First-principles data

Within MACE-MPA-0 (machine-learned potential), CoAgCu (space group C2/m, no. 12) is found to have a Voigt–Reuss–Hill shear modulus of 36.89 GPa, an E_Hill of 100.3 GPa, a VRH Poisson's ratio of 0.359, a vL (polycrystal) of 4.262 km/s, a shear sound speed (polycrystalline) of 1.998 km/s and a Debye temperature from elastic constants of 279.2 K.
ScHf2Zr3N6 (space group C2/m, no. 12) was studied in PET-OMAD-S (machine-learned potential), where its Voigt–Reuss–Hill shear modulus equals 150.2 GPa, its E_Hill equals 374.4 GPa, its VRH Poisson's ratio equals 0.246, its vL (polycrystal) equals 6.992 km/s, its shear sound speed (polycrystalline) equals 4.057 km/s and its Debye temperature from elastic constants equals 593.5 K.
Rb2OsO2F4 (space group C2/m, no. 12) was studied in SevenNet-0 (machine-learned potential), where its Voigt–Reuss–Hill shear modulus equals 10.34 GPa, its E_Hill equals 27.01 GPa, its maximum phonon frequency at Γ (simulation cell) equals 903.1 cm^-1, its VRH Poisson's ratio equals 0.307, its vL (polycrystal) equals 2.710 km/s and its shear sound speed (polycrystalline) equals 1.431 km/s.
Within MACE-MPA-0+D3(BJ) (machine-learned potential), ZnAl2Se4 (space group Fd-3m, no. 227) is found to have a Voigt–Reuss–Hill shear modulus of 33.47 GPa, an E_Hill of 88.13 GPa, an elastic tensor component C11 of 105.8 GPa, an elastic tensor component C12 of 67.24 GPa, an elastic tensor component C44 of 48.39 GPa and a VRH Poisson's ratio of 0.317.
Within PET-OMat-S (machine-learned potential), MnFe4Ni15 (space group P4/mmm, no. 123) is found to have a Voigt–Reuss–Hill shear modulus of 94.40 GPa, an E_Hill of 238.0 GPa, an elastic tensor component C11 of 240.6 GPa, an elastic tensor component C12 of 127.2 GPa, an elastic tensor component C13 of 128.3 GPa and an elastic tensor component C33 of 240.6 GPa.
Within MACE-MPA-0 (machine-learned potential), TaAu4 (space group I4/m, no. 87) is found to have a Voigt–Reuss–Hill shear modulus of 36.10 GPa, an E_Hill of 101.2 GPa, an elastic tensor component C11 of 216.6 GPa, an elastic tensor component C12 of 147.3 GPa, an elastic tensor component C13 of 154.2 GPa and an elastic tensor component C33 of 201.6 GPa.
RuCo2PtAl4 (space group R-3m, no. 166) was studied in MACE-MPA-0 (machine-learned potential), where its Voigt–Reuss–Hill shear modulus equals 81.07 GPa, its E_Hill equals 212.3 GPa, its elastic tensor component C11 equals 315.1 GPa, its elastic tensor component C12 equals 135.4 GPa, its elastic tensor component C13 equals 110.7 GPa and its elastic tensor component C33 equals 327.1 GPa.
Within PBEsol, Hg3ZnSe4 (space group I-42m) is found to have a Voigt–Reuss–Hill shear modulus of 16.95 GPa, an E_Hill of 46.08 GPa, an elastic tensor component C11 of 67.39 GPa, an elastic tensor component C12 of 48.31 GPa, an elastic tensor component C13 of 48.27 GPa and an elastic tensor component C33 of 67.10 GPa.
Within PBEsol, In2Ga4As3Sb3 (space group P31m) is found to have a Voigt–Reuss–Hill shear modulus of 29.64 GPa, an E_Hill of 75.42 GPa, an elastic tensor component C11 of 98.71 GPa, an elastic tensor component C12 of 38.82 GPa, an elastic tensor component C13 of 26.23 GPa and an elastic tensor component C33 of 116.4 GPa.
Sr3ScCrO6 (space group R-3c, no. 167) was studied in PBEsol (remark: not the ground state), where its Voigt–Reuss–Hill shear modulus equals 73.46 GPa, its E_Hill equals 183.8 GPa, its elastic tensor component C11 equals 213.6 GPa, its elastic tensor component C12 equals 79.25 GPa and its elastic tensor component C13 equals 55.76 GPa.
As5P3 (space group P1, no. 1) was studied in LDA (remark: doubtful: it relaxed to a cell whose proportions differ from the given one's by over 8%), where its Voigt–Reuss–Hill shear modulus equals 22.93 GPa, its E_Hill equals 57.70 GPa, its maximum phonon frequency at Γ (simulation cell) equals 346.5 cm^-1 and its VRH Poisson's ratio equals 0.258.
Within PET-MAD-S 1.6 (machine-learned potential), Ba2Sr2Au4As3P (space group C2, no. 5) is found to have a Voigt–Reuss–Hill shear modulus of 29.40 GPa, an E_Hill of 75.89 GPa, a maximum phonon frequency at Γ (simulation cell) of 273.4 cm^-1, a mixing energy relative to BaSrAu2P2 and BaSrAu2As2 in the I-4m2 structure of 3.501 meV/atom, a VRH Poisson's ratio of 0.291 and a vL (polycrystal) of 3.537 km/s.